compound & case & functional & remark & result \\
\hline
a free-standing (001) film of 6 cation layers cut from monoclinic (P21/c) Hf0.5Zr0.5O2 & Hf and Zr in alternate planes, with 2 NH3 taken up on each face per 27 Å² cell & one-shot HSE06 on r²SCAN+rVV10 orbitals and geometries & not checked against measurements; the lowest empty level may be a vacuum state; sensitive to the arrangement of H; the k-mesh can miss a band edge & electron affinity referenced to the higher of the slab's two vacuum levels 0.82 eV; electron affinity Eea of the termination with the lower vacuum energy 0.64 eV; theoretical band gap (counting any surface states) 4.3 eV \\
a free-standing (111) film of 3 cation layers cut from polar orthorhombic (Pca21) ZrO2 & polar axis c, with 4 H2O taken up on each face per 46 Å² cell & HSE06 on r²SCAN+rVV10 geometries & not checked against measurements; some molecules are loosely bound and turn easily; sensitive to the arrangement of H; the k-mesh can miss a band edge & E_vac − E_CBM(bulk) at the positive polar face 0.77 eV; depth of the bulk conduction band minimum below the vacuum level of the negative polar face 1.37 eV \\
unsupported 8-cation-layer (011) slab cleaved from ferroelectric o-HfO2 (Pca21) & polar axis c, 1×2 cell, with 3 × (F⁻ added on the positive face and O replaced by F on the negative face) per 74 Å² cell & r²SCAN+rVV10 & not checked against measurements; it may have no barrier to the lower form; only metastable; the k-mesh can miss a band edge & E_vac − E_CBM(bulk) at the positive polar face 2.64 eV; depth of the bulk conduction band minimum below the vacuum level of the negative polar face 2.02 eV \\
isolated TiO2(001) slab of 6 cation layers cleaved from bulk anatase (I41/amd) & 2×2 cell, with 3 HF taken up on each face per 57 Å² cell & one-shot HSE06 on r²SCAN+rVV10 orbitals and geometries & not checked against measurements; sensitive to the arrangement of H; one-shot gaps come out too wide in this compound; the k-mesh can miss a band edge & bulk-referenced electron affinity (average of the two surfaces) 4.44 eV \\
8-cation-layer free-standing (100) slab of NaCl-type MgO (Fm-3m) & 2×2 cell, with 5 H2O taken up on each face per 35 Å² cell & one-shot HSE06 on r²SCAN+rVV10 orbitals and geometries & not checked against measurements; some molecules are loosely bound and turn easily; sensitive to the arrangement of H; the k-mesh can miss a band edge & bulk-referenced electron affinity (average of the two surfaces) -1.25 eV \\